Compound; Space group; Method; Elastic constant C44 [GPa]; Poisson's ratio (Hill average); Longitudinal speed of sound in a polycrystal [km/s]; Transverse speed of sound in a polycrystal [km/s]; Elastic Debye temperature [K]
CaLa2Zn; P4mm; PET-MAD-S 1.6 (machine-learned potential); 20.12; 0.273; 2.919; 1.631; 170.7